{"compound": "BaGaAlO4", "space_group": "C2", "method": "r²SCAN", "remark": "signs depend on the cell's orientation", "optical-phonon contribution to the Pockels tensor element r32 [pm/V]": -1.76, "optical-phonon contribution to the Pockels tensor element r43 [pm/V]": -1.44, "optical-phonon contribution to the Pockels tensor element r61 [pm/V]": 0.99, "optical-phonon contribution to the Pockels tensor element r22 [pm/V]": -1.34, "optical-phonon contribution to the Pockels tensor element r52 [pm/V]": 0.76, "optical-phonon contribution to the Pockels tensor element r41 [pm/V]": 0.75}
{"compound": "ordered PbZr₀.₅Ti₀.₅O₃", "space_group": "R3m, #160", "method": "r²SCAN", "remark": "signs depend on the cell's orientation", "optical-phonon contribution to the Pockels tensor element r33 [pm/V]": 14.2, "optical-phonon contribution to the Pockels tensor element r51 [pm/V]": 12.4, "optical-phonon contribution to the Pockels tensor element r22 [pm/V]": -8.48, "optical-phonon contribution to the Pockels tensor element r13 [pm/V]": 5.36}
{"compound": "ordered ZnSe₀.₂S₀.₈", "space_group": "I4̄m2, #119", "method": "r²SCAN", "remark": "signs depend on the cell's orientation", "optical-phonon contribution to the Pockels tensor element r13 [pm/V]": 0.42, "optical-phonon contribution to the Pockels tensor element r51 [pm/V]": 0.41}
{"compound": "Ba₅(BO₃)₃Br", "space_group": "C222₁, #20", "method": "r²SCAN", "remark": "signs depend on the cell's orientation", "optical-phonon contribution to the Pockels tensor element r52 [pm/V]": 0.22, "optical-phonon contribution to the Pockels tensor element r41 [pm/V]": 0.25, "optical-phonon contribution to the Pockels tensor element r63 [pm/V]": 0.32}
{"compound": "LiGaS₂ (lithium gallium disulfide)", "space_group": "Pna2₁, #33", "method": "r²SCAN", "remark": "signs depend on the cell's orientation", "optical-phonon contribution to the Pockels tensor element r33 [pm/V]": 0.41, "optical-phonon contribution to the Pockels tensor element r23 [pm/V]": -0.07, "optical-phonon contribution to the Pockels tensor element r51 [pm/V]": -0.14, "optical-phonon contribution to the Pockels tensor element r13 [pm/V]": -0.14, "optical-phonon contribution to the Pockels tensor element r42 [pm/V]": -0.07}
{"compound": "half-Heusler VCoSn", "space_group": "F-43m", "method": "r²SCAN", "remark": "signs depend on the cell's orientation", "optical-phonon contribution to the Pockels tensor element r41 [pm/V]": -1.00}
{"compound": "half-Heusler HfIrSb", "space_group": "F4̄3m, #216", "method": "r²SCAN", "remark": "signs depend on the cell's orientation", "optical-phonon contribution to the Pockels tensor element r41 [pm/V]": -1.30}
{"compound": "ordered CdTe₀.₈₇₅Se₀.₁₂₅", "space_group": "F4̄3m, #216", "method": "r²SCAN and r²SCAN+rVV10", "remark": "signs depend on the cell's orientation", "optical-phonon contribution to the Pockels tensor element r41 [pm/V]": 0.63}
{"compound": "wurtz-stannite AgCd2GaSe4", "space_group": "Pmn21", "method": "r²SCAN and r²SCAN+rVV10", "remark": "signs depend on the cell's orientation", "optical-phonon contribution to the Pockels tensor element r33 [pm/V]": 1.15, "optical-phonon contribution to the Pockels tensor element r23 [pm/V]": -0.66, "optical-phonon contribution to the Pockels tensor element r13 [pm/V]": -0.58, "optical-phonon contribution to the Pockels tensor element r51 [pm/V]": -0.55, "optical-phonon contribution to the Pockels tensor element r42 [pm/V]": -0.46}
{"compound": "Cu₂ZnTiS₄", "space_group": "I4̄2m, #121", "method": "r²SCAN", "remark": "signs depend on the cell's orientation", "optical-phonon contribution to the Pockels tensor element r41 [pm/V]": 1.19, "optical-phonon contribution to the Pockels tensor element r63 [pm/V]": 0.44}
{"compound": "La3AgGeS7", "space_group": "P63", "method": "r²SCAN", "remark": "signs depend on the cell's orientation", "optical-phonon contribution to the Pockels tensor element r51 [pm/V]": -0.02, "optical-phonon contribution to the Pockels tensor element r33 [pm/V]": -0.63, "optical-phonon contribution to the Pockels tensor element r13 [pm/V]": 0.31, "optical-phonon contribution to the Pockels tensor element r41 [pm/V]": 0.13}
{"compound": "MgBeSn2P4", "space_group": "I-4", "method": "r²SCAN", "remark": "signs depend on the cell's orientation", "optical-phonon contribution to the Pockels tensor element r63 [pm/V]": 0.29, "optical-phonon contribution to the Pockels tensor element r41 [pm/V]": 0.59, "optical-phonon contribution to the Pockels tensor element r13 [pm/V]": 0.05, "optical-phonon contribution to the Pockels tensor element r51 [pm/V]": 0.05}